Computed values

[PBE+D3(BJ)] Al₃PSb₂ (space group Imm2) (remark: doubtful: it includes the strain energy of another functional's geometry): enthalpy of formation = -0.21 eV atom⁻¹
[MACE-MPA-0 (machine-learned potential)] HfZrCN (space group P6̄m2), SL with (m, n) = (4, 4): enthalpy of formation = -1.26 eV atom⁻¹
[SCAN] Nb₆IrAu (space group Pm3̄), SL with (m, n) = (1, 1) (remark: doubtful: it includes the strain energy of another functional's geometry): enthalpy of formation = -0.41 eV atom⁻¹
[DFT (PBE)] TaNbCN (space group P3m1): enthalpy of formation = -0.73 eV atom⁻¹
[LAK] AuAgIn₂ (space group Pmma) (remark: doubtful: it includes the strain energy of another functional's geometry): enthalpy of formation = -0.02 eV atom⁻¹
[PBE+D3(BJ)] Al₂AsPS₄Se₄ (space group P2), SL with (m, n) = (1, 1): enthalpy of formation = -0.43 eV atom⁻¹
[rVV10] TaNbMo2S8 (space group Pm), 1 + 1 superlattice: enthalpy of formation = -1.06 eV atom⁻¹
[PBE+D3(BJ)] CaMgCd₂Cl₈ (space group P2₁/m), SL with (m, n) = (2, 2): enthalpy of formation = -1.73 eV atom⁻¹
[DFT (PBE)] InGaAl₂As₃Sb (space group P2₁), SL with (m, n) = (2, 2) (remark: doubtful: it includes the strain energy of another functional's geometry): enthalpy of formation = -0.31 eV atom⁻¹
[PET-OMat-S (machine-learned potential)] YInCl₂, two-dimensional (2D) nanosheet (remark: doubtful: it includes the strain energy of another functional's geometry): enthalpy of formation = -1.25 eV atom⁻¹
[r2SCAN meta-GGA] GaAlO₃ (space group Cm) (remark: doubtful: it includes the strain energy of another functional's geometry): enthalpy of formation = -2.72 eV atom⁻¹
[MACE-MPA-0 (machine-learned potential)] ordered Ta₀.₅Nb₀.₅C (space group P6̄m2): enthalpy of formation = -0.44 eV atom⁻¹